transition-state theory on HSE06-D3(BJ)//r2SCAN+rVV10 gives the reaction WCl5 → WCl4* + Cl* on amorphous Al2O3 with 7.2 OH per 100 Å² of surface (1.11 nm² cell, gas at 10 Pa) (remark: r2SCAN+rVV10 missed its lab check on sticking probabilities; a higher saddle may lie on the way; an unconfirmed saddle; includes a surface proton's move; one patch of a glass that a learned potential made; other bonds change too; the adsorbed molecule has a nearly broken bond; the product can fall back, so it assumes a further step that takes 1 s; the product is barely a minimum; the slab has a lower form; with estimated vibrations) a base-10 logarithm of the per-site net rate in s⁻¹ at 150 °C, assuming no competing reactions of -4.0, a base-10 logarithm of the per-site net rate in s⁻¹ at 250 °C, assuming no competing reactions of -3.1, a base-10 logarithm of the per-site net rate in s⁻¹ at 350 °C, assuming no competing reactions of -2.5 and a base-10 logarithm of the per-site net rate in s⁻¹ at 450 °C, assuming no competing reactions of -2.1.

transition-state theory on rev-vdW-DF2//r2SCAN+rVV10 predicts that the reaction [C2H6N]* + MoO2Cl2 → Cl* + [C2H6N]MoO2Cl at a full inhibitor layer of (dimethylamino)trimethylsilane (bound by SiMe3(NMe2) → SiC3H9* + C2H6N*; 0.7 per nm²) on dehydrated surface of amorphous SiO2 bearing strained, exposed Si centers and 1.4 free OH groups per square nanometer (1.45 nm² cell, gas at 10 Pa) (remark: not checked against measurements; one patch of a glass that a learned potential made; the slab has a lower form; with estimated vibrations) has a base-10 logarithm of the per-site net rate in s⁻¹ at 250 °C, assuming no competing reactions of -13.7, a base-10 logarithm of the per-site net rate in s⁻¹ at 400 °C, assuming no competing reactions of -10.7 and a base-10 logarithm of the per-site net rate in s⁻¹ at 550 °C, assuming no competing reactions of -8.8.

transition-state theory on HSE06-D3(BJ)//r2SCAN+rVV10 gives the reaction N-H* + EtI → N-C2H5* + HI (EtI = iodoethane) on amorphous Si3N4 with 4.3 NH2 and 4.3 NH per nm² (1.16 nm² cell, gas at 10 Pa) (remark: r2SCAN+rVV10 missed its lab check on sticking probabilities; its edge-sharing tetrahedra may be unusually reactive; one patch of a glass that a learned potential made; the adsorbed product is no minimum; the slab has a lower form) a base-10 logarithm of the per-site net rate in s⁻¹ at 150 °C, assuming no competing reactions of -8.7, a base-10 logarithm of the per-site net rate in s⁻¹ at 250 °C, assuming no competing reactions of -7.0, a base-10 logarithm of the per-site net rate in s⁻¹ at 350 °C, assuming no competing reactions of -5.8 and a base-10 logarithm of the per-site net rate in s⁻¹ at 450 °C, assuming no competing reactions of -4.9.

transition-state theory on ωB97M-V//r2SCAN+rVV10 gives the reaction O-H* + HfCl4 → O-HfCl3* + HCl at a full inhibitor layer of acetic acid (bound by AcOH + OH* → C2H3O2* + H2O; 6.7 per nm²), less one molecule per cell, on amorphous HfO2 with 6.7 OH per nm² (1.19 nm² cell, gas at 10 Pa) (remark: not checked against measurements; from a constrained structure, not a true saddle; one patch of a glass that a learned potential made; with estimated vibrations) a base-10 logarithm of the per-site net rate in s⁻¹ at 150 °C, assuming no competing reactions of -2.9, a base-10 logarithm of the per-site net rate in s⁻¹ at 250 °C, assuming no competing reactions of 0.1 and a base-10 logarithm of the per-site net rate in s⁻¹ at 350 °C, assuming no competing reactions of 2.1.

transition-state theory on HSE06-D3(BJ)//r2SCAN+rVV10 predicts that the reaction Si-H* + MoO2Cl2 → Si-MoO2Cl* + HCl at a full inhibitor layer of butylphosphonic acid (bound by BuPO3H2 + H* → PC4H10O3* + H2; 5.1 per nm²) on Si(100)-(2×1), with one H on each dimer atom (1.18 nm² cell, gas at 10 Pa) (remark: not checked against measurements; from a constrained structure, not a true saddle; other bonds change too; the final products' energy is unknown; with estimated vibrations) has a base-10 logarithm of the per-site net rate in s⁻¹ at 250 °C, assuming no competing reactions of -37.9, a base-10 logarithm of the per-site net rate in s⁻¹ at 400 °C, assuming no competing reactions of -29.4 and a base-10 logarithm of the per-site net rate in s⁻¹ at 550 °C, assuming no competing reactions of -23.9.

transition-state theory on r2SCAN+rVV10 predicts that the reaction RuO4 → RuO3* + O* at a full inhibitor layer of HCOOH (bound by HCOOH → CHO2* + ½ H2; 5.6 per nm²), less one molecule per cell, on pristine TiN(100) (1.78 nm² cell, gas at 10 Pa) (remark: not checked against measurements; the product can fall back, so it assumes a further step that takes 1 s; with estimated vibrations) has a base-10 logarithm of the per-site net rate in s⁻¹ at 150 °C, assuming no competing reactions of -7.1, a base-10 logarithm of the per-site net rate in s⁻¹ at 250 °C, assuming no competing reactions of -5.5 and a base-10 logarithm of the per-site net rate in s⁻¹ at 350 °C, assuming no competing reactions of -4.5.

transition-state theory on r2SCAN+rVV10 gives the reaction [C2H3O2]* + Ru(tmm)(CO)3 → [C2H3O2]Ru(tmm)(CO)2* + CO (Ru(tmm)(CO)3 = tricarbonyl(trimethylenemethane)ruthenium) at a full inhibitor layer of acetic acid (bound by AcOH → C2H3O2* + ½ H2; 7.4 per nm²) on W (110), bare (1.48 nm² cell, gas at 10 Pa) (remark: not checked against measurements; an unconfirmed saddle; with estimated vibrations) a base-10 logarithm of the per-site net rate in s⁻¹ at 150 °C, assuming no competing reactions of -18.0, a base-10 logarithm of the per-site net rate in s⁻¹ at 250 °C, assuming no competing reactions of -15.2 and a base-10 logarithm of the per-site net rate in s⁻¹ at 350 °C, assuming no competing reactions of -13.3.

transition-state theory on rev-vdW-DF2//r2SCAN+rVV10 gives the reaction HfCp(NMe2)3 → Hf(C5H5)(NMe2)2* + NMe2* (HfCp(NMe2)3 = (cyclopentadienyl)tris(dimethylamido)hafnium) at a full inhibitor layer of HCOOH (bound by HCOOH → CHO2* + ½ H2; 7.6 per nm²), less one molecule per cell, on bare Ru(0001) (1.57 nm² cell, gas at 10 Pa) (remark: not checked against measurements; an unconfirmed saddle; the inhibitors move aside, over an unknown barrier; with estimated vibrations) a base-10 logarithm of the per-site net rate in s⁻¹ at 150 °C, assuming no competing reactions of -21.1, a base-10 logarithm of the per-site net rate in s⁻¹ at 250 °C, assuming no competing reactions of -18.4 and a base-10 logarithm of the per-site net rate in s⁻¹ at 350 °C, assuming no competing reactions of -16.5.

transition-state theory on rev-vdW-DF2//r2SCAN+rVV10 gives the reaction Ru(EtCp)(NC4H4) → Ru(EtCp)* + NC4H4* (Ru(EtCp)(NC4H4) = (ethylcyclopentadienyl)(pyrrolyl)ruthenium) on Cu (111), bare (0.88 nm² cell, gas at 10 Pa) (remark: this method missed its lab check on sticking probabilities; a lower, reacted state exists; crowded by its periodic images; the product can fall back, so it assumes a further step that takes 1 s) a base-10 logarithm of the per-site net rate in s⁻¹ at 150 °C, assuming no competing reactions of -5.9, a base-10 logarithm of the per-site net rate in s⁻¹ at 250 °C, assuming no competing reactions of -6.7, a base-10 logarithm of the per-site net rate in s⁻¹ at 350 °C, assuming no competing reactions of -7.7 and a base-10 logarithm of the per-site net rate in s⁻¹ at 450 °C, assuming no competing reactions of -8.4.